Simulation summary

Task: estimate the r²SCAN+rVV10 result for Cs2Na2P2Se6 [C2/m].
Answer: electron density of states mass 0.66 m_e, effective density of conduction states at 300 K 1.4e+19 per cm³, distance to the next conduction band 0.40 eV, hole mass 1.1 m_e, hole density of states mass 1.7 m_e and effective density of valence states at 300 K 5.7e+19 per cm³

Task: estimate the r2SCAN result for Li8ThSe6 (lithium thorium selenide) [R-3].
Answer: electron density of states mass 4.3 m_e, effective density of conduction states at 300 K 2.2e+20 per cm³, distance to the next conduction band 0.04 eV, hole mass 2.2 m_e, hole density of states mass 5.6 m_e and effective density of valence states at 300 K 3.3e+20 per cm³